We ran r2SCAN on Li interstitial migration in wurtzite AlN (path: the lowest for long-range travel along one line, charge +1) (remark: not checked against measurements) and found that its minimum eigenvalue of ΔP_ij = P_ij(saddle) − ⟨P_ij(ground state)⟩, averaged over orientations, P being the elastic dipole tensor (positive for expansion) is -1.6 eV, its middle eigenvalue of ΔP = P_saddle − ⟨P_ground state⟩, with ⟨ ⟩ the average over orientations (positive for lattice expansion) is 4.6 eV and its largest principal value of the saddle-point elastic dipole tensor relative to the orientationally averaged ground-state dipole tensor (positive for lattice expansion) is 4.6 eV.
When the gas-phase dissociative electron attachment e⁻ + WO2H(OiPr) → WO2H + OiPr⁻ is calculated with PBE0-D3(BJ)//ωB97X-D3(BJ) (remark: not checked against measurements), the thermochemical onset at 0 K is 3.40 eV.
We ran r2SCAN on Ir on Co's site in CoSi (P213) and found that its relaxation volume in a 216-site supercell is 6.6 Å^3, its d_min(defect–Si) is 2.37 Å and its net atomic charge of the Ir defect atom from Bader analysis is -2.08 e.
We ran r²SCAN+rVV10 on the etch step (*O)3SiH + HF(g) + HF(g) → (*O)3SiF + HF(g) + H2(g) (HF replacing H, with a second HF as the proton's relay) on α-cristobalite SiO2(101) with 4.9 Si-H per nm² (periodic slab with a lateral area of 1.63 nm²) and found that its length of the new silicon–fluorine bond in the reaction product is 1.58 Å.
When an extra Rh atom in amorphous Ta4N (relaxed from the largest voids, mean over sites) is calculated with r2SCAN (remark: not checked against measurements; a learned potential made the glass), the E_sol (ref. bulk Rh) is -1.15 eV.
We ran r2SCAN on Ge (Fd-3m) with P on 1.85% of the Ge sites (8.1×10²⁰ cm⁻³) (periodic array of neutral dopants, at the undoped r2SCAN lattice, no spin-orbit coupling, conduction band edge taken at L) (remark: not checked against measurements; the band edge that is followed isn't the host's outermost in this method) and found that its calculated undoped band-gap energy E_g0 is 0.448 eV.
We ran a mean-field microkinetic model on optB88-vdW//rev-vdW-DF2 (worse than guessing on published processes) on the thermal ALD process for NiSi with NiCl₂ as the first precursor and Si₃H₈ as the second reactant on Ni- and Si-co-terminated NiSi(111) (doses: 10 Pa for 2 s then 100 Pa for 10 s, with 5 s purges) (remark: this model missed its lab check; growth from the precursor alone may be false; some by-products' volatility is assumed; self-limited growth, off the film's composition; the amount may depend on the film's assumed reach) and found that its net Ni GPC at 200 °C is 28 atoms/nm² and its net Si GPC at 200 °C is 55 atoms/nm².
We ran HISS on the Ti interstitial in 4H-SiC (net magnetization 3 μB (q = +1), 2 μB (q = 0)) (remark: the spin is unsure; such values missed their lab check) and found that its full width at half maximum of the emission band at 0 K for hole capture at charge 0 is 0.37 eV.
We ran B2GP-PLYP-D3(BJ)//ωB97X-D3(BJ) on the gas-phase electron-impact dissociative ionization Au(CO) + e⁻ → CO⁺ + Au + 2e⁻ (remark: not checked against measurements) and found that its thermochemical onset at 0 K is 14.66 eV.
When one added water molecule (whole or as two hydroxyls) in amorphous In-Zn oxide (In:Zn = 1:3) is calculated with HSE06 (remark: a learned potential made the glass; not checked against measurements, and a related check on crystals missed; the sites that gave a value needn't be typical), the standard deviation over sites beside voids of the energy as two hydroxyls less that as the whole molecule is 0.24 eV.
When the reaction O-[C3H9Si]* + MoO2Cl2 → O-MoOCl2(O[C3H9Si])* at a full inhibitor layer of (dimethylamino)trimethylsilane (bound by SiMe3(NMe2) + H* → SiC3H9* + C2H7N; 2.5 per nm²) on amorphous Si₂N₂O (1.7 NH₂/nm², 3.4 OH/nm², 3.4 NH/nm²) (lateral cell area: 1.18 nm²) is calculated with r²SCAN+rVV10 (remark: not checked against measurements; its edge-sharing tetrahedra may be unusually reactive; one patch of a glass that a learned potential made; the slab has a lower form), the apparent barrier (transition state vs. separated reactants) is 1.29 eV, the surface reaction barrier starting from the adsorbed state is 1.75 eV and the E(adsorbed products) − E(separated reactants) is -0.26 eV.
We ran RPBE ΔSCF on r²SCAN+rVV10 geometries on a surface Ru atom (bonded to 6 Al and 4 Ru, and to 2 Cl of the adsorbate; 0.2 Å above the adsorbate-free surface's top heavy atom) beside reacted SOCl2 (split into OS (on Al and Ru) and 2 × Cl (on Al and Ru)) on bare RuAl(110) (coverage 1.00 per nm²) (remark: its lab check passed, but had no case like this; its calibration, in a metal, may not carry over; other products may be lower) and found that its Ru 3d5/2 binding energy (referenced to the Fermi level, calibrated to one measured line) is 278.86 eV.
We ran RPBE//rev-vdW-DF2 on the reaction AlClI* → AlI* + Cl* on Al-terminated θ-CuAl2(001) and found that its activation energy from the adsorbed reactant is 0.46 eV.
When an Au atom occupying a Si lattice site in β-Si₃N₄ (#176) (charge -1, atom: N with 2 Si at 1.67 to 1.69 Å and 1 Au at 1.97 Å, 2.0 Å from the defect) is calculated with HSE06 ΔSCF on r²SCAN geometries (remark: such values missed their lab check; the ground state's spin is unsure), the nitrogen 1s core-electron binding energy minus its value at the same site in the defect-free lattice is -1.14 eV and the N 1s BE shift referenced to the mean over N sites in the pristine host is -1.44 eV.
We ran r²SCAN on r²SCAN+rVV10 geometries on a free-standing (101) film of 6 cation layers cut from rutile (P42/mnm) TiO2 (2×1 cell, with 2 HF taken up on each face per 50 Å² cell) (remark: not checked against measurements; sensitive to the arrangement of H) and found that its absolute vacuum-level difference between the two surfaces is 0.00 eV.
We ran B2GP-PLYP-D3(BJ)//ωB97X-D3(BJ) on the electron-induced heterolytic cleavage RuF₃Cl → RuF₃⁺ + Cl⁻ in the gas phase (remark: not checked against measurements; a ground state's spin is unsure) and found that its thermochemical onset at 0 K is 9.49 eV.
When MoF6 adsorbed on a full inhibitor layer of butylphosphonic acid (bound by BuPO3H2 + OH* → PC4H10O3* + H2O; 5.4 per nm²), less one molecule per cell, on amorphous Al₂O₃ surface with an OH density of 7.2 nm⁻² (lateral cell area: 1.11 nm²) is calculated with r²SCAN+rVV10 (remark: not checked against measurements; includes a rearrangement of the surface; one patch of a glass that a learned potential made; the reference layer relaxed to a lower form; the slab has a lower form), the energy change on adsorption of the intact molecule (negative if bound) is -0.97 eV.
We ran optB88-vdW//PBE0-D3(BJ) on the gas-phase reaction cyclo[C(CH2CH3)CH2CH2CH2CH2CH] → cyclo[C(CH2)CH2CH2CH2CH2CH] + CH3 and found that its enthalpy of reaction at 298 K is 295.0 kJ mol⁻¹.
When a single adatom of Ru on Co(0001) with one quarter of its top-layer sites taken by Mn is calculated with RPBE (remark: functionals disagree on its spin; the added element's arrangement is assumed), the shortest distance to an Co atom at the most stable adsorption site is 2.36 Å, the height above the topmost atom of the clean surface at the most stable adsorption site is 1.44 Å, the QTAIM (Bader) charge at the minimum-energy site is -0.25 e and the abs(μ_spin) on the adatom (Hirshfeld, lowest site) is 1.90 μ_B.
When the reaction BH3* + Cl* → BH2* + HCl* on Mo(321) is calculated with optB88-vdW//rev-vdW-DF2 (remark: not checked against measurements), the surface reaction energy ΔE, each adsorbate in its own cell is 2.16 eV.
When a Si vacancy near the interface of SiO2 on Si(001) under 1.5% biaxial compression (2.1 Å on the Si side of interface 1, site bonded to 4 Si atoms) is calculated with HSE06 (remark: one site in one model; this method missed its lab check), the (+1/0) charge transition level above the Si VBM is 0.37 eV, the CTL (+1/0) depth below the Si CBM is 0.58 eV, the (+1/0) charge transition level above the a-SiO₂ VBM is 3.90 eV, the trap level (+1/0) below E_C of a-SiO₂ is 3.57 eV, the (0/-1) charge transition level above the Si VBM is 0.62 eV and the CTL (0/-1) depth below the Si CBM is 0.33 eV.
When the reaction Ni(CH2CHCH2)(Cp)* + H* → Ni(Cp)* + CH3CHCH2* on Ni-terminated δ-Ni2Si(100) (axes b < a < c) is calculated with harmonic transition-state theory on optB88-vdW//rev-vdW-DF2 (remark: the same calculation in rev-vdW-DF2 missed its lab check on barriers; only an estimate, as no saddle converged), the log10 k_fwd (s⁻¹ per site, unit coverages) at 200 °C is 6.1, the log10 k_fwd (s⁻¹ per site, unit coverages) at 300 °C is 7.4, the log10 k_fwd (s⁻¹ per site, unit coverages) at 400 °C is 8.3 and the log10 k_b (s⁻¹ per site, unit coverages) at 300 °C is 0.5.
We ran PBE0-D3(BJ) on the gas-phase reaction Ir(C5Me5)(chd) + H2 → IrH(chd) + C5Me5H (chd: 1,3-cyclohexadiene) (remark: not checked against measurements; the saddle lies below the separated products; oxidative addition wasn't searched) and found that its H_TS − ΣH(separated reactants) at 298 K, one step is 139.7 kJ mol⁻¹ and its ΔS‡ (298 K, 1 bar), one step, relative to separated reactants is -116 J/(mol K).
We ran one-shot HSE06 on r²SCAN+rVV10 orbitals and geometries on a Pca2_1 HfO₂ (111) slab in vacuum (5 cation layers) (polar axis along c, 3 NH₃ adsorbed on each surface per 45 Å² cell) (remark: not checked against measurements; sensitive to the arrangement of H; the k-mesh can miss a band edge) and found that its E_vac − E_CBM(bulk) at the positive polar face is -1.66 eV and its depth of the bulk conduction band minimum below the vacuum level of the negative polar face is -0.06 eV.
When the oxidation of the Si-Ge bond in the SiGe cluster model SiH₂(OH)-GeH₃ by aqueous peracetic acid (1 M etchant, +3 explicit H2O, multi-step oxidation) is calculated with ωB97M-V/SMD//B3LYP-D4 (remark: this method missed its lab check; in ωB97M-V/SMD it lies below a neighboring minimum, so is no barrier from that side), the G(TS2, 2 H transfers) − G(separated reactants) at 25 °C is 63.4 kJ mol⁻¹.
We ran r²SCAN-D4//ωB97X-D3(BJ) on the gas-phase dissociative ionization e⁻ + SiOClBr → SiOCl + Br⁺ + 2 e⁻ (remark: not checked against measurements) and found that its thermochemical onset at 0 K is 15.38 eV.
When an O atom (bonded to 1 Ga and 3 Zn; 2.69 Å from the defect) at interstitial H (charge +1; as a hydroxyl; nearest metals Ga at 2.3 Å, Zn at 2.5 Å, Zn at 2.7 Å, In at 2.8 Å and In at 3.5 Å) in a-InGaZnO₄ (cooling rate 270 K/ps) is calculated with LAK on r²SCAN geometries (remark: such values missed their lab check; a learned potential made the glass; includes a lasting rearrangement of the glass), the ¹⁷O quadrupole coupling constant (C_Q) is -2.18 MHz.
We ran HSE06 on r²SCAN geometries on an O atom (neighbours Zn at 1.83 Å (which has 3 O), In at 2.09 Å (5 O), In at 2.11 Å (6 O); 2.98 Å from the defect) at an O vacancy (charge +2; the missing O was bonded to 2 In and 2 Zn; nearest metals Zn at 1.9 Å, In at 2.2 Å, In at 2.3 Å, Zn at 2.5 Å and In at 3.6 Å) in amorphous In-Ga-Zn oxide (In:Ga:Zn = 3:1:2) (remark: such values missed their lab check; a learned potential made the glass) and found that its ¹⁷O quadrupole coupling constant (C_Q) is 4.39 MHz and its η (EFG) is 0.16.
We ran B2GP-PLYP-D3(BJ)//ωB97X-D3(BJ) on the reaction RuO₂H₂(g) → Ru(O)H₂(g) + O(g) (remark: not checked against measurements) and found that its BDE at 0 K is 5.82 eV.
When Al on In's site in bixbyite In2O3 (Ia-3) (charge +1, spin 1/2, on the In site with 6 O at a mean 2.19 Å, about C2 symmetry, nucleus: Al with 6 O at 1.93 to 2.00 Å, part of the defect, 1.93 Å from the atom with the most spin) is calculated with DD-PBE0 on HSE06 geometries (remark: the sign means little, as η is near 1), the ²⁷Al quadrupolar coupling constant is 2.36 MHz.
When the gas-phase reaction SiMe2(NMe2)2 → SiMe2(NMe2) + NMe2 is calculated with a collision-limit estimate on ωB97M-V//PBE0-D3(BJ) (remark: not checked against measurements), the upper bound on log10(k∞/s⁻¹) at 200 °C is -24.5, the upper bound on log10(k∞/s⁻¹) at 300 °C is -16.7 and the upper bound on log10(k∞/s⁻¹) at 400 °C is -11.2.
When Ca and Zr co-doped wurtzite AlN (8.33% and 8.33% of cation sites, respectively) ((0001) film, in-plane biaxial strain -2%, a single quasi-random Al₄₀Ca₄Zr₄N₄₈ configuration) is calculated with r²SCAN+rVV10, the volume per cation site is 21.92 Å^3, the unit-cell c/a ratio is 1.632, the mean u parameter is 0.3795 and the average in-plane stress (positive = tensile, negative = compressive) is -7.9 GPa.